formula, symmetry, theory, Δω = ω(compressed) − ω0 of the highest Raman-active mode at 1% linear compression [1/cm]
Cu2BeSiSe4, Pmn21, DFT-r2SCAN, 20.9
Al5Ge3, Pmma, DFT-r2SCAN, 16.1
CaBeGe, P63/mmc, DFT-r2SCAN, 18.9
chalcopyrite-type zinc tin antimonide, -, r2SCAN+rVV10, 11.0
CrHf₂Ge₂TaN₈, #17, DFT-r2SCAN, 37.5
BeAlCrSe4, Imma, DFT-r2SCAN, 27.7
TiGe, #62, DFT-r2SCAN, 17.4
Ir₂AlGe₂, #156, r2SCAN+rVV10, 20.1
Sn₂GeN₄, #227, DFT-r2SCAN, 40.3
Be₂Mn₂Al₃Rh₅Se₁₆, #3, DFT-r2SCAN, 27.7
Rh₅SnSi₂, #140, DFT-PBEsol, 7.80
BaBeSi, #194, DFT-r2SCAN, 22.7
Ti₃Mo₂Ge₃, #193, DFT-r2SCAN, 16.1
MgSnTe₂, #186, r2SCAN+rVV10, 8.70